Simulation summary

compound; symmetry; system; method; calculated energy gap [eV]
MgNiIn; Pnma; (100) surface, 8.5 Å film; HSE06 hybrid DFT; 0.00